| Compound | System | Functional | Remark | Result |
|---|---|---|---|---|
| Al- and Nb-codoped o-HfO2 (Pca2₁), Al at 12.5% and Nb at 12.5% of the cation sublattice | zero stress, single Hf24Al4Nb4O64 SQS, homogeneous polarization switching via Pbcm, O ions crossing the cation planes | GGA-PBEsol | not checked against measurements | switching barrier 151.7 meV per formula unit; energy of the reversed state relative to the start, with the dopants left in place 5.1 meV per formula unit; spontaneous polarization (half the charge switched along c) 81.3 μC/cm² |
| polar Pca2₁ phase of HfO2 with 6.25 cat.% Bi and compensating vacancies on 1.56% of O sites | 0 GPa, one Hf30Bi2O63 quasirandom supercell, lowest of the unconstrained ferroelectric switching paths found, 32 formula units | HSE06 on r2SCAN+rVV10 geometries | not checked against measurements | switching barrier 63.4 meV per formula unit |
| wurtzite GaN with Mg on 4.17% of the cation sites and Nb on 2.08% of the cation sites | stress-free, one quasi-random Ga45Mg2NbN48 cell, lowest unconstrained path found for polarization reversal in 48 formula units | r²SCAN | not checked against measurements | switching barrier 109.7 meV per formula unit |
| polar Pca2₁ phase of ZrO2 with 6.25 cat.% Cd and compensating vacancies on 3.12% of O sites | σ = 0, one Zr30Cd2O62 SQS supercell, coherent polarization reversal with polar/spacer layer exchange | LDA | not checked against measurements | switching barrier 49.2 meV per formula unit; energy of the reversed state relative to the start, with the dopants left in place 42.4 meV per formula unit; spontaneous polarization (half the charge switched along c) 50.4 μC/cm² |
| polar orthorhombic Hf0.5Zr0.5O2 (space group 29) with a cation-site Ti fraction of 6.25% | (001) film with εxx = εyy = 0% in the film plane, one Hf15Zr15Ti2O64 SQS supercell, homogeneous reversal via space group Pbcm, O atoms traversing the cation planes | r²SCAN | not checked against measurements | switching barrier 152.4 meV per formula unit; energy of the reversed state relative to the start, with the dopants left in place 0.6 meV per formula unit; spontaneous polarization (half the charge switched along c) 70.7 μC/cm² |
| Ga,Sc-codoped polar orthorhombic (Pca2_1) Hf0.5Zr0.5O2 with Ga on 6.25% and Sc on 6.25% of the cation sites and compensating vacancies on 3.12% of the O sites | zero stress, single Hf14Zr14Ga2Sc2O62 SQS, homogeneous polarization switching via Pbcm, O ions crossing the cation planes | LDA | not checked against measurements; a more distorted form of the stress-free polar phase is lower; includes an atom's hop to another site | switching barrier 135.7 meV per formula unit; energy of the reversed state relative to the start, with the dopants left in place 7.8 meV per formula unit; spontaneous polarization (half the charge switched along c) 73.7 μC/cm² |
| wz-ZnO:Mg (50 at.% of cations) with Mg in unbroken [0001] columns | stress: 0, cell: Zn24Mg24O48, polarization reversal path: lowest found without constraints, formula units switched: 48 | GGA-PBEsol | not checked against measurements; its saddle is one of uniform reversal | switching barrier 41.8 meV per formula unit |
| w-ZnO containing uncompensated V_O at 2.08% of the O sites | free of stress, Zn48O47 per cell, coherent 180° polarization switching through the hexagonal layered form | GGA-PBEsol | not checked against measurements | switching barrier 122.7 meV per formula unit; energy of the reversed state relative to the start, with the dopants left in place 0.0 meV per formula unit; spontaneous polarization (half the charge switched along c) 86.3 μC/cm² |
| polar Pca2₁ phase of ZrO2 with 6.25 cat.% Y and compensating vacancies on 1.56% of O sites | (001) film, in-plane biaxial strain +2%, a single quasi-random Zr30Y2O63 configuration, best (lowest) unconstrained path found for reversing P in 32 f.u. | HSE06 on r2SCAN+rVV10 geometries | not checked against measurements; the path passes a structure below both polar states | switching barrier 1.1 meV per formula unit |
| Lu- and Ta-codoped o-HfO2 (Pca2₁), Lu at 12.5% and Ta at 12.5% of the cation sublattice | zero stress, single Hf24Lu4Ta4O64 SQS, homogeneous polarization switching via Pbcm, O ions crossing the cation planes | LDA | not checked against measurements | switching barrier 157.5 meV per formula unit; energy of the reversed state relative to the start, with the dopants left in place -0.1 meV per formula unit; spontaneous polarization (half the charge switched along c) 67.1 μC/cm² |
| polar orthorhombic HfO2 (Pca2₁) with N on 6.25% of anion sites, charge-compensated by vacancies on 3.12% of O sites | mechanically free Hf32O58N4 cell, single-domain switching by way of Pbcm, oxygen traversing the cation layers | LDA | not checked against measurements | switching barrier 195.6 meV per formula unit; energy of the reversed state relative to the start, with the dopants left in place 17.1 meV per formula unit; spontaneous polarization (half the charge switched along c) 77.3 μC/cm² |
| w-Zn0.67Mg0.33O with Na at 4.17% of the metal sites and charge-balancing vacancies at 2.08% of the O sites | 0 GPa, one Zn30Mg16Na2O47 quasirandom supercell, lowest of the unconstrained ferroelectric switching paths found, 48 formula units | GGA-PBEsol | not checked against measurements; its saddle is one of uniform reversal | switching barrier 46.5 meV per formula unit |
| polar Pca2₁ phase of ZrO2 with 3.12 cat.% Ca and compensating vacancies on 1.56% of O sites | +1% biaxially strained (111) film, disorder represented by a single Zr31CaO63 SQS, concerted polarization flip along the tetragonal pathway | LDA | not checked against measurements | switching barrier 22.7 meV per formula unit; energy of the reversed state relative to the start, with the dopants left in place 10.3 meV per formula unit; spontaneous polarization (half the charge switched along c) 48.7 μC/cm² |
| polar Pca2₁ phase of Hf0.5Zr0.5O2 with 6.25 cat.% Sc and compensating vacancies on 1.56% of O sites | (111) film, +1% biaxial strain, Hf15Zr15Sc2O63 SQS cell, homogeneous polarization switching with polar and spacer layers interchanged | LDA | not checked against measurements | switching barrier 41.8 meV per formula unit; energy of the reversed state relative to the start, with the dopants left in place 11.1 meV per formula unit; spontaneous polarization (half the charge switched along c) 50.3 μC/cm² |
| wurtzite AlN with Gd on 16.7% of the cation sites | (0001) film at +2% biaxial strain, one quasi-random Al40Gd8N48 cell, lowest unconstrained path found for polarization reversal in 48 formula units | r2SCAN+rVV10 | not checked against measurements | switching barrier 59.6 meV per formula unit |
| polar Pca2₁ phase of ZrO2 with 6.25 cat.% Gd and compensating vacancies on 1.56% of O sites | +1% biaxially strained (111) film, disorder represented by a single Zr30Gd2O63 SQS, concerted polarization flip along the tetragonal pathway | HSE06 on r2SCAN+rVV10 geometries | not checked against measurements; the tetragonal structure is distorted | switching barrier 23.8 meV per formula unit |
| ZrO2, polar orthorhombic phase (Pca21) | (111) orientation, -3% biaxial strain, uniform P reversal, +P → tetragonal → -P | HSE06 on r2SCAN+rVV10 geometries | not checked against measurements; the path passes a structure below both polar states; the tetragonal structure is distorted | switching barrier 15.4 meV per formula unit |
| wurtzite GaN doped with 8.33% La on the cation sites | (0001) film, in-plane biaxial strain -3%, a single quasi-random Ga44La4N48 configuration, best (lowest) unconstrained path found for reversing P in 48 f.u. | r2SCAN+rVV10 | not checked against measurements | switching barrier 94.4 meV per formula unit |
| polar o-phase ZrO2 with Ge on 6.25% of cation sites, the dopants occupying neighbouring cation planes one after another, perpendicular to the Pca2_1 c axis | mechanically free Zr30Ge2O64 cell, single-domain switching by way of Pbcm, oxygen traversing the cation layers | GGA-PBEsol | not checked against measurements | switching barrier 146.7 meV per formula unit; energy of the reversed state relative to the start, with the dopants left in place 0.0 meV per formula unit; spontaneous polarization (half the charge switched along c) 75.9 μC/cm² |
| wurtzite Al0.67Sc0.33N doped with 8.33% Ga on the cation sites | (0001) film, in-plane biaxial strain 0%, a single quasi-random Al28Sc16Ga4N48 configuration, best (lowest) unconstrained path found for reversing P in 48 f.u. | LDA | not checked against measurements | switching barrier 66.5 meV per formula unit |
| polar Pca2₁ phase of Hf0.5Zr0.5O2 with 6.25 cat.% Y and compensating vacancies on 1.56% of O sites | (001) film with εxx = εyy = +1% in the film plane, one Hf15Zr15Y2O63 SQS supercell, homogeneous reversal via space group Pbcm, O atoms traversing the cation planes | GGA-PBEsol | not checked against measurements | switching barrier 152.8 meV per formula unit; energy of the reversed state relative to the start, with the dopants left in place 3.6 meV per formula unit; spontaneous polarization (half the charge switched along c) 67.3 μC/cm² |
| polar Pca2₁ phase of Hf0.5Zr0.5O2 with 6.25 cat.% Al and compensating vacancies on 1.56% of O sites | σ = 0, Hf15Zr15Al2O63 SQS (one configuration), homogeneous P reversal through P4_2/nmc | r²SCAN | not checked against measurements; the tetragonal structure is distorted | switching barrier 45.8 meV per formula unit; energy of the reversed state relative to the start, with the dopants left in place 35.7 meV per formula unit; spontaneous polarization (half the charge switched along c) 40.6 μC/cm² |
| La,Y-codoped polar orthorhombic (Pca2_1) ZrO2 with La on 3.12% and Y on 3.12% of the cation sites and compensating vacancies on 1.56% of the O sites | zero stress, single Zr30LaYO63 SQS, homogeneous polarization switching via Pbcm, O ions crossing the cation planes | r2SCAN+rVV10 | not checked against measurements | switching barrier 123.8 meV per formula unit; energy of the reversed state relative to the start, with the dopants left in place -3.1 meV per formula unit; spontaneous polarization (half the charge switched along c) 65.3 μC/cm² |
| polar orthorhombic (Pca21) ZrO2 with Ce on 6.25% of the cation sites | (111) film at 0% biaxial strain, one quasi-random Zr30Ce2O64 cell, uniform polarization reversal with oxygen crossing the cation planes, through Pbcm | HSE06 on r2SCAN+rVV10 geometries | not checked against measurements | switching barrier 165.1 meV per formula unit |